1. Ca3MgHg4As4 (P1): DFT-HSE06 average electron effective mass 0.15 m₀
2. CsSc3Cu2Te6 (C2/m): DFT-r2SCAN computed maximum gap around the Fermi energy 0.298 eV, computed gap between the highest occupied and lowest unoccupied levels 0.298 eV
3. MgCu2SiS2Se2 (110) (Fmm2), t_film = 5.5 Å: DFT-r2SCAN mean nearest-neighbour (NN) spacing 2.225 Å, film thickness measured between the outermost atomic centers 6.817 Å, shortest interatomic contact 2.066 Å
4. Mg2Au3Bi (101) (P4/mmm), t_film = 15.8 Å: optB88-vdW work function 4.13 eV
5. Sc3Mn2PdGe3 (010) (Amm2), t_film = 16.9 Å: HSE03 (remark: not the ground state; doubtful) work function 3.47 eV
6. SrCa2N2 (11-20) (P-3m1), t_film = 7.9 Å: PBEsol+D3 (remark: doubtful: it includes the strain energy of another functional's geometry) surface energy σ 1.34 J m-2
7. ZnPVO5 (C2/c), neutral Zn vacancy, 32-atom cell, from the pure elements: DFT-PBEsol E_form -0.16 eV
8. Sb3AsTe3 (C2/m), neutral Li interstitial, 42-atom cell: HSE06+D3(BJ) density of states within about 0.4 eV of the Fermi energy 0.302 states/eV per atom
9. PtAu3In2 (100) (C2/m), t_film = 19.0 Å: r²SCAN+SOC work function 4.50 eV
10. CaO2 (100) (Pna21), t_film = 14.0 Å: DFT-r2SCAN computed band gap 3.12 eV
11. VCr3 (001) (Cmcm), t_film = 8.1 Å: DFT-HSE06 work function 4.93 eV
12. CdZn3Se2Te2 (R3m), neutral Te antisite on the Cd site, 32-atom supercell, referenced to the pure elements: r²SCAN+SOC (remark: doubtful: it includes the strain energy of another functional's geometry) E_form 2.96 eV
13. ordered W0.5Mo0.5Ge2 (010) (Cmmm), t_film = 8.2 Å: DFT-PBEsol computed band gap 0.00 eV
14. BaSnO2 (Pmmn): r²SCAN+D3(BJ) formation energy from the elements -2.16 eV atom⁻¹
15. Cd4HgS4Se (R3m): Stillinger-Weber (force field) c44 32.55 GPa, Hill-averaged Poisson ratio 0.256, longitudinal acoustic velocity (polycrystalline average) 4.396 km s⁻¹, transverse elastic wave velocity in the polycrystal 2.517 km s⁻¹, θD from the mean sound velocity 283.1 K
16. Cu3Al4 (R-3m): DFT-HSE06 computed band gap 0.00 eV
17. MoMn2Ga (110) (Fm-3m), t_film = 6.2 Å: BEEF-vdW (remark: doubtful) computed band gap 0.00 eV
18. Zr3Pd2Al (101) (P4/mmm), t_film = 11.7 Å: DFT-r2SCAN density of states within about 0.2 eV of the Fermi energy 0.790 states/eV per atom
19. ScAlGe (010) (Cmcm), t_film = 4.9 Å: DFT-PBEsol computed band gap 0.00 eV
20. Hf2Ti4In3 (100) (C2/m), t_film = 6.9 Å: DFT-HSE06 work function 4.00 eV
21. NdNi2P2 (I4/mmm): PBEsol+U+SOC total magnetic moment per atom 0.59 μB/atom
22. Cs4RuO4 (I4/m): HISS (remark: not the ground state) total magnetic moment per atom 0.22 μB/atom
23. BaAl4O7 (P63/m): DFT-HSE06 incompressibility 167 GPa
24. ScAsTe, (010) film, about 8 Å thick (on the ordered crystal's own axes): DFT-r2SCAN electron affinity χ 4.42 eV